tetragonal Zr3GeO8 (I-42m, No. 121) was studied in r²SCAN, where its optical permittivity ε_opt equals 4.79, its min ω_opt(Γ) equals 134 1/cm, its maximum phonon frequency ω_max at Γ (with NAC) equals 792 1/cm and its mean polar phonon frequency equals 196 1/cm. triclinic Y4Zr3O12 (P-1, No. 2) was studied in r2SCAN0, where its optical permittivity ε_opt equals 3.80, its min ω_opt(Γ) equals 123 1/cm and its maximum phonon frequency ω_max at Γ (with NAC) equals 743 1/cm. Within r²SCAN, inverse spinel magnesium indium oxide (Imma, No. 74) is found to have an optical permittivity ε_opt of 3.97. NiTeO4 (P2/c) was studied in HSE06, on the structure from r2SCAN+U, where its optical permittivity ε_opt equals 4.30. Within r²SCAN, monoclinic ordered In0.5Ga1.5O3 (Cm, No. 8) is found to have an optical permittivity ε_opt of 3.88, a min ω_opt(Γ) of 94 1/cm, a maximum phonon frequency ω_max at Γ (with NAC) of 811 1/cm and a mean polar phonon frequency of 147 1/cm. orthorhombic Mg2CdSe3 (Cmc21, No. 36) was studied in r²SCAN, where its optical permittivity ε_opt equals 4.80, its min ω_opt(Γ) equals 46 1/cm and its maximum phonon frequency ω_max at Γ (with NAC) equals 324 1/cm. orthorhombic ZnBe2S3 (Fdd2, No. 43) was studied in r²SCAN, where its optical permittivity ε_opt equals 5.14, its min ω_opt(Γ) equals 88 1/cm, its maximum phonon frequency ω_max at Γ (with NAC) equals 620 1/cm and its mean polar phonon frequency equals 306 1/cm. Within r²SCAN, rhombohedral InSbTe3 (R3m, No. 160) is found to have an optical permittivity ε_opt of 23.85.